Simulation summary

- Sc2Al2BiSb (I4mm): GGA-PBEsol density of states within about 0.2 eV of the Fermi level 0.431 states/eV per atom